Q: What does HSE06 give for Re incorporated on the Hf sublattice in monoclinic hafnium oxide (net spin 2 μB at charge +1 and 3 μB at charge 0)?
A: The donor level (+1/0) above Ev is 2.98 eV and the donor level (+1/0) below Ec is 2.74 eV.

Q: What does LDA on r2SCAN+rVV10 geometries give for an MFM capacitor at 0 V (ferroelectric: Pca21 ZrO2 (111), both electrodes: Pt (111)) (6 cation planes thick, fcc Pt strained to fit the film, abrupt single-domain model, polarization counted from cubic fluorite) (remark: the same calculation in HSE06 missed its lab check)?
A: The electron barrier height for polarization directed away from the interface is 1.94 eV, the n-type SBH (polarization into the interface) is 1.85 eV, the Schottky barrier for holes ΦBp (P away from the contact) is 1.84 eV and the Schottky barrier for holes ΦBp (P toward the contact) is 1.92 eV.